Co2Pd2Ni5 [C2/m] was studied in DFT-r2SCAN, where its atomic volume equals 11.6 A^3/atom.
Within SOGGA, the (001) face of cubic Ga₂Nb₃C [P4₁32] (7.0 Å film) (remark: doubtful: it includes the strain energy of another functional's geometry) is found to have a surface energy per unit area of 2.85 J/m2.
Within DFT-PBEsol, tetragonal Co₅NbTi₄ [P4/mmm] is found to have a unit-cell edge length a of 2.892 angstrom, a cell parameter along the c axis of 15.36 angstrom, a ρ of 7.483 g/cm³, a mean nearest-neighbor separation of 2.522 angstrom and a minimum distance between any two atoms of 2.448 angstrom.
rhombohedral BiSn₂Zn [R3m] was studied in sX-LDA, where its calculated VBM–CBM gap equals 0.00 eV.
Within DFT-PBEsol, neutral C at an interstitial site in tetragonal GaCu₃Pd₄ [I4/mmm] (32-atom cell) is found to have a density of states N(E) averaged over approximately E_F ± 0.4 eV of 0.363 states/eV per atom.
A substitutional Mg impurity at the Zn site in tetragonal Zn₂Ni₆N [P4/mmm] (1 in 8) was studied in DFT-r2SCAN, where its energy of substitution equals 0.04 eV.
Within sX-LDA, the (100) face of tetragonal ordered In₀.₆Ga₀.₄P [I-4m2] (6.0 Å film) is found to have a calculated VBM–CBM gap of 0.72 eV.
A substitutional Si impurity at the Te site (next to 2 Cu and 2 Ge) in monoclinic Cu₂GeTe₃ [Cm] (1 in 15) was studied in DFT-PBEsol, where its density of states N(E) averaged over approximately E_F ± 0.4 eV equals 0.282 states/eV per atom.
Within MS-B86bl, monoclinic Zr₃O₂Se₃Te [Cm] (remark: doubtful: it includes the strain energy of another functional's geometry) is found to have a formation energy of -1.81 eV atom⁻¹.
A neutral O interstitial in SrPdAg4 [F-43m] (24-atom cell, from the pure elements) was studied in DFT-r2SCAN, where its formation energy E_f equals -1.76 eV.
Within DFT-PBEsol, a neutral Y vacancy (site 3 of 3) in SrY3Zn4 [P4/mmm] (32-atom cell) is found to have a density of states N(E) averaged over approximately E_F ± 0.4 eV of 0.731 states/eV per atom.
Sn substituting for Ca in Ca2CuO3 [Immm] (1 in 10) was studied in r2SCAN+SOC (remark: doubtful: it includes the strain energy of another functional's geometry), where its energy of substitution equals 5.11 eV.